Computed values

- non-crystalline InGaZnO4 formed by cooling at 270 kelvin per picosecond, O atom (bonded to 2 In and 1 Ga; 3.71 Å from the defect) at an O vacancy (charge +2; the missing O was bonded to 2 In and 1 Ga; nearest metals In at 2.6 Å, In at 2.6 Å, Zn at 2.8 Å, In at 2.9 Å and Ga at 3.1 Å): HSE06 on r2SCAN geometries (remark: such values missed their lab check; a learned potential made the glass) NQCC C_Q for ¹⁷O 4.49 MHz
- amorphous indium gallium zinc oxide with an atomic ratio of In:Ga:Zn = 3:1:2, O atom (bonded to 1 In, 1 Ga and 2 Zn; 3.93 Å from the defect) at an O vacancy (charge +2; the missing O was bonded to 1 In, 2 Ga and 1 Zn; nearest metals Zn at 2.0 Å, In at 2.1 Å, Ga at 2.2 Å, Ga at 2.3 Å and In at 3.7 Å): DFT-r2SCAN (remark: such values missed their lab check; a learned potential made the glass; includes a lasting rearrangement of the glass) NQCC C_Q for ¹⁷O -2.18 MHz, electric-field-gradient (EFG) asymmetry η 0.70
- amorphous indium gallium zinc oxide with an atomic ratio of In:Ga:Zn = 4:1:1, O atom (bonded to 3 In; 1.62 Å from the defect) at an O vacancy holding two H (charge +2; as one H on metal and a hydroxyl; the missing O was bonded to 3 In and 1 Zn; nearest metals Zn at 1.9 Å, In at 2.1 Å, In at 2.2 Å, In at 2.4 Å and In at 3.6 Å): HSE06 on r2SCAN geometries (remark: such values missed their lab check; a learned potential made the glass) NQCC C_Q for ¹⁷O 1.46 MHz
- amorphous indium gallium zinc oxide with an atomic ratio of In:Ga:Zn = 2:1:2, O atom (bonded to 1 Ga and 3 Zn; 2.94 Å from the defect) at interstitial H (charge -1; as H on metal; nearest metals Zn at 1.5 Å, Zn at 1.9 Å, Zn at 2.3 Å, In at 2.7 Å and Zn at 3.3 Å): HSE06 on r2SCAN geometries (remark: such values missed their lab check; a learned potential made the glass; usually not the lowest form at this charge; includes a lasting rearrangement of the glass) NQCC C_Q for ¹⁷O -2.81 MHz
- amorphous In-Ga-Zn oxide (In:Ga:Zn = 4:2:3), O atom (bonded to 1 In, 1 Ga and 2 Zn at 1.87 to 2.31 Å), defect-free, quenched sample 4: DFT-r2SCAN (remark: such values missed their lab check; a learned potential made the glass) NQCC C_Q for ¹⁷O 2.92 MHz, electric-field-gradient (EFG) asymmetry η 0.09
- non-crystalline In-Ga oxide of metal composition In:Ga = 2:1, O atom (bonded to 3 In; to 4 In without the defect; 1.66 Å from the defect) at interstitial H (charge +1; as a hydroxyl; nearest metals Ga at 2.5 Å, Ga at 2.6 Å, In at 2.7 Å, In at 2.8 Å and In at 2.9 Å): DFT-r2SCAN (remark: such values missed their lab check; a learned potential made the glass) NQCC C_Q for ¹⁷O 3.07 MHz, electric-field-gradient (EFG) asymmetry η 0.42
- non-crystalline In-Zn oxide of metal composition In:Zn = 2:1, O atom (bonded to 3 In; 2.75 Å from the defect) at interstitial H (charge +1; as a hydroxyl; nearest metals Zn at 2.3 Å, In at 2.6 Å, In at 2.7 Å, In at 2.8 Å and In at 2.8 Å): HSE06 on r2SCAN geometries (remark: such values missed their lab check; a learned potential made the glass) NQCC C_Q for ¹⁷O 3.65 MHz